Computed values

At the hybrid DFT (HSE06) level, the (010) surface of Ge5S2Se2Te (space group Cm) (7.8 Å film) shows a computed bandgap energy of 1.26 eV. At the DFT (r2SCAN) level, the (100) surface of LaRhAsO (space group P4/nmm) (6.1 Å film) shows a surface energy σ of 1.12 J/m^2. At the hybrid DFT (HSE06) level, the (010) surface plane of CuPdBiSe$_3$ (space group P2$_1$2$_1$2$_1$, no. 19) (7.9 Å film) shows an ionization energy of 5.67 eV. At the r2SCAN+D3(BJ) level, neutral interstitial hydrogen ($\mathrm{H_{i}}$) in La$_2$Ir (space group P$\bar{3}$m1, no. 164) (27-atom cell) shows an electronic DOS in a window of about ±0.4 eV centered on the Fermi energy of 0.769 states/eV per atom. According to hybrid DFT (HSE06), Ru$_2$Co$_3$Al$_5$ (space group P4/mmm, no. 123) has a computed bandgap energy of 0.00 eV. At the hybrid DFT (HSE06) level, a zinc atom occupying a platinum lattice site ($\mathrm{Zn_{Pt}}$) in skutterudite BaPt$_4$Ge$_{12}$ (1 in 8) (remark: doubtful) shows a substitutional energy of 1.97 eV. According to DFT (r2SCAN), CrCoPt$_2$ (space group P4/mmm, no. 123) (remark: doubtful: the cell isn't fully relaxed) has a polycrystalline shear wave velocity of 1.948 km/s and a Debye temperature (elastic) of 271.2 K. According to r2SCAN+D3(BJ), Zr2Sn2S7Se (space group P3m1) has an a-axis lattice constant of 3.686 Å and a c-axis lattice parameter of 23.73 Å. According to SCAN+rVV10, the (110) surface plane of Hf$_3$Se$_4$ (space group C2/m, no. 12) (13.7 Å film) (remark: doubtful: it includes the strain energy of another functional's geometry) has a surface energy σ of 0.97 J/m^2. At the DFT-PBEsol level, a neutral vacancy on the magnesium sublattice ($\mathrm{V_{Mg}}$) in BaMg$_2$P$_2$ (space group I4/mmm, no. 139) (45-atom cell, from the pure elements) shows a ΔE$_f$ of 2.91 eV. At the hybrid DFT (HSE06) level, BaSr$_2$Pb$_2$Nb$_4$O$_{15}$ (space group P3m1, no. 156) shows a density of 6.811 g cm⁻³, an average nearest-neighbor distance of 2.048 Å, an a-axis lattice constant of 5.695 Å, a c-axis lattice parameter of 11.62 Å, a Ba–neighbour distance averaged over the 12 closest atoms of 2.911 Å and a Sr–neighbour distance averaged over the 12 closest atoms of 2.826 Å. According to DFT (r2SCAN), a (110) film of Zr3Fe2Cu (about 9 Å thick, with Ag for the outermost Cu) has an electronic DOS in a window of about ±0.2 eV centered on the Fermi energy of 0.753 states/eV per atom. According to DFT (r2SCAN), a neutral molybdenum-on-tungsten antisite ($\mathrm{Mo_{W}}$) in WMo$_5$N$_3$ (space group P3m1, no. 156) (36-atom cell, from the pure elements) has a ΔE$_f$ of -0.25 eV. At the hybrid DFT (HSE06) level, Mg$_2$GeO$_4$ (space group Fd$\bar{3}$m, no. 227) shows an electron effective mass of 0.34 m0. According to r2SCAN+SOC, a neutral vacancy on the palladium sublattice ($\mathrm{V_{Pd}}$) (6-fold site) in Ca$_2$Pd$_3$Sb$_2$ (space group C2/m, no. 12) (28-atom cell) has an electronic DOS in a window of about ±0.4 eV centered on the Fermi energy of 0.410 states/eV per atom. At the HSE12 level, the (11-20) surface of KScO2 (space group P63/mmc) (6.4 Å film) shows a computed minimum direct band gap of 4.055 eV. At the SevenNet-0 (machine-learned potential) level, a phosphorus atom occupying a nitrogen lattice site ($\mathrm{P_{N}}$) (site 2 of 3) in YWN$_3$ (space group Pm, no. 6) (1 in 21) (remark: doubtful) shows a substitutional energy of 1.67 eV. According to r2SCAN+D3(BJ), Li substituting for Ge in GeS2 (space group P42/nmc) (1 in 8) (remark: doubtful) has a net μ$_{spin}$ per cell of 0.114 μ_B and a largest local magnetic moment (spin contribution) of 0.012 μ_B. At the SCAN0 level, ordered CuGa$_{0.5}$Al$_{0.5}$SSe (space group C2, no. 5) shows a computed widest band gap in the vicinity of the Fermi level of 3.085 eV and a computed energy gap between occupied and unoccupied states of 3.085 eV. According to SevenNet-l3i5 (machine-learned potential), a bismuth atom occupying a tin lattice site ($\mathrm{Bi_{Sn}}$) (site 2 of 2) in BeCdSn$_2$As$_4$ (space group I$\bar{4}$, no. 82) (1 in 8) has a substitutional energy of 0.70 eV. At the hybrid DFT (HSE06) level, In$_2$Ga$_5$Sb$_7$ (space group I$\bar{4}$m2, no. 119) shows a computed widest band gap in the vicinity of the Fermi level of 0.485 eV and a computed energy gap between occupied and unoccupied states of 0.485 eV. At the DFT (r2SCAN) level, the (001) surface plane of In$_6$GaSn$_2$ (space group C2/m, no. 12) (10.1 Å film) shows an electronic DOS in a window of about ±0.2 eV centered on the Fermi energy of 0.349 states/eV per atom. According to HSEsol, a neutral vacancy on the selenium sublattice ($\mathrm{V_{Se}}$) (next to 1 Sn and 2 Ta) in TaSn$_2$S$_4$Se$_2$ (space group P1, no. 1) (36-atom cell) has an electronic DOS in a window of about ±0.4 eV centered on the Fermi energy of 0.158 states/eV per atom. At the DFT-PBEsol level, the (11$\bar{2}$0) surface plane of Sr$_2$Ag$_6$In (space group P$\bar{3}$m1, no. 164) (12.3 Å film) shows a work function φ of 3.80 eV. At the MGGAC level, a titanium atom occupying a zinc lattice site ($\mathrm{Ti_{Zn}}$) in wurtzite ZnS (space group P6$_3$mc, no. 186) (1 in 18) shows a net μ$_{spin}$ per cell of 2.018 μ_B and a largest local magnetic moment (spin contribution) of 1.595 μ_B. At the DFT-PBEsol level, the (11$\bar{2}$0) surface plane of KZnP (space group P6$_3$/mmc, no. 194) (4.0 Å film) shows an ionization energy of 3.17 eV. At the HISS level, LiBaP (space group P-6m2) shows a computed minimum direct band gap of 1.600 eV. At the DFT (r2SCAN) level, an arsenic atom occupying an aluminum lattice site ($\mathrm{As_{Al}}$) in cubic double perovskite Sr$_2$AlTaO$_6$ (1 in 4) shows a substitutional energy of 7.76 eV. According to DFT (r2SCAN), the (11-20) surface of InAlAsSb (space group P3m1) (6.5 Å film) has an EA of 4.38 eV. At the DFT-PBEsol level, the (010) surface plane of ordered In$_{0.5}$Al$_{0.5}$Se (space group P$\bar{1}$, no. 2) (10.1 Å film) shows an ionization energy of 5.10 eV. According to DFT-PBEsol, V$_2$WRh (space group P4/mmm, no. 123) has an electronic DOS in a window of about ±0.2 eV centered on the Fermi energy of 1.029 states/eV per atom, a polycrystalline shear modulus in the Voigt-Reuss-Hill approximation of 93.61 GPa, a modulus of elasticity (Hill average) of 250.1 GPa, a C11 of 372.2 GPa, a C12 of 220.5 GPa and a C13 of 176.0 GPa. According to DFT (r2SCAN), the (110) surface plane of Ba$_2$SrSeO$_6$ (space group Fm$\bar{3}$m, no. 225) (5.9 Å film) has an ionization energy of 4.37 eV.